Simulation summary

ωB97M-V/C-PCM//B3LYP-D4 gives the aqueous cleavage of the B-N bond of B(OH)2-NHBH2 (a cluster model of boron nitride) by HF (3 further explicit waters, etchant at 1 mol/L, associative path) (remark: this method missed its lab check; the change with temperature is unreliable) a log10(k_Eyring/s⁻¹) per bond at 80 °C with 1 mol/L etchant of 0.8.